Calculated properties

[HSE06] low quartz (SiO2), Pt_i defect, net spin 1 μB at charge -1 and 0 μB at charge -2, in a metastable form at charge -1 (remark: one charge is never the lowest (negative U); such energies were too low in their lab check): vertical emission energy if radiative (electron capture at charge -1) = 2.36 eV, vertical photoionization energy (electron release from charge -2) = 4.38 eV, vertical emission energy if radiative (hole capture at charge -2) = 3.44 eV, vertical photoionization energy (hole release from charge -1) = 5.46 eV
[HSE06] monoclinic HfO2, In_Hf defect, net spin 2 μB at charge +1 and 1 μB at charge 0 (remark: the same atoms are lower as another defect; such energies were too low in their lab check): vertical emission energy if radiative (electron capture at charge +1) = 4.17 eV
[HSE06] diamond-cubic Ge, Au_Ge defect, net spin 0 μB at charge +1 and 1 μB at charge 0 (remark: the spin is unsure; such energies were too low in their lab check): vertical emission energy if radiative (electron capture at charge +1) = 0.65 eV, vertical photoionization energy (electron release from charge 0) = 0.76 eV, vertical photoionization energy (hole release from charge +1) = 0.14 eV
[HISS] w-AlN, nearest-neighbor Y_Al–V_Al pair, net spin 1 μB at charge -2 and 0 μB at charge -3, in a metastable form at charge -3 (remark: such values missed their lab check): vertical emission energy if radiative (electron capture at charge -2) = 2.19 eV, vertical photoionization energy (electron release from charge -3) = 4.59 eV, vertical emission energy if radiative (hole capture at charge -3) = 2.03 eV, vertical photoionization energy (hole release from charge -2) = 4.43 eV
[r2SCAN] diamond cubic Si, nearest-neighbor S_Si–C_i pair, net spin 1 μB at charge +1 and 0 μB at charge 0 (remark: the same atoms are lower as another defect; one charge would lose its carrier to a band; such energies were too low in their lab check): vertical emission energy if radiative (electron capture at charge +1) = 0.71 eV, vertical photoionization energy (hole release from charge +1) = 0.07 eV
[HISS] α-GaN, Mn_Ga defect, net spin 2 μB at charge +2 and 3 μB at charge +1 (remark: such values missed their lab check): vertical emission energy if radiative (electron capture at charge +2) = 2.80 eV, vertical photoionization energy (hole release from charge +2) = 1.26 eV
[HSE06] α-Al2O3 (No. 167), Ir_i defect, net spin 0 μB at charge +1 and 1 μB at charge 0 (remark: one charge is never the lowest (negative U); such energies were too low in their lab check): vertical emission energy if radiative (electron capture at charge +1) = 0.51 eV, vertical photoionization energy (electron release from charge 0) = 4.71 eV, vertical emission energy if radiative (hole capture at charge 0) = 3.41 eV, vertical photoionization energy (hole release from charge +1) = 7.60 eV
[HSE06] β-Si3N4, Pt_Si defect, net spin 1 μB at charge +1 and 0 μB at charge 0 (remark: such energies were too low in their lab check): vertical emission energy if radiative (electron capture at charge +1) = 4.31 eV, vertical photoionization energy (electron release from charge 0) = 5.52 eV, vertical emission energy if radiative (hole capture at charge 0) = 0.25 eV, vertical photoionization energy (hole release from charge +1) = 1.46 eV
[HISS] monoclinic ZrO2 (No. 14), In_Zr defect, net spin 1 μB at charge 0 and 0 μB at charge -1 (remark: the same atoms are lower as another defect; such values missed their lab check): vertical emission energy if radiative (electron capture at charge 0) = 3.46 eV
[DD-r2SCAN] 4H-SiC (No. 186), Co_Si defect, on the hexagonal site of Si, net spin 3 μB at charge 0 and 4 μB at charge -1, in a metastable form at charge 0 (remark: the spin is unsure; such values missed their lab check): vertical emission energy if radiative (electron capture at charge 0) = 2.21 eV, vertical photoionization energy (electron release from charge -1) = 2.79 eV, vertical emission energy if radiative (hole capture at charge -1) = 0.71 eV, vertical photoionization energy (hole release from charge 0) = 1.29 eV
[HISS] A-La2O3, Mn_La defect, net spin 2 μB at charge +2 and 3 μB at charge +1 (remark: one charge is never the lowest (negative U); such values missed their lab check): vertical emission energy if radiative (electron capture at charge +2) = 2.57 eV, vertical photoionization energy (electron release from charge +1) = 5.77 eV
[HISS] beta-Ga2O3, Te_O defect, on the O site with 4 Ga neighbours at a mean 2.01 Å, net spin 0 μB at charge +6 and 1 μB at charge +5, in a metastable form at charge +5 (remark: it has rearranged away from the named sites; the same atoms are lower as another defect; one charge is never the lowest (negative U); an unsure charge correction; the host also self-traps holes; such values missed their lab check): vertical emission energy if radiative (hole capture at charge +5) = 0.41 eV
[DD-r2SCAN] zinc-blende SiGe (F-43m), Nb on Si's site, an ordered alloy, net spin 0 μB at charge +1 and 1 μB at charge 0 (remark: such values missed their lab check): vertical emission energy if radiative (electron capture at charge +1) = 0.63 eV, vertical photoionization energy (hole release from charge +1) = 0.47 eV
[HSE06] cubic InP (No. 216), V_In defect, net spin 1 μB at charge 0 and 2 μB at charge -1, in a metastable form at charge 0 (remark: the same atoms are lower as another defect; may be a broken-symmetry spin state; the spin is unsure; such energies were too low in their lab check): vertical emission energy if radiative (electron capture at charge 0) = 0.64 eV, vertical photoionization energy (hole release from charge 0) = 0.71 eV
[r2SCAN] Si2N2O (No. 36), Zn_Si defect, net spin 1 μB at charge -1 and 0 μB at charge -2 (remark: such energies were too low in their lab check): vertical emission energy if radiative (electron capture at charge -1) = 3.62 eV, vertical photoionization energy (electron release from charge -2) = 4.66 eV, vertical emission energy if radiative (hole capture at charge -2) = 0.97 eV, vertical photoionization energy (hole release from charge -1) = 2.01 eV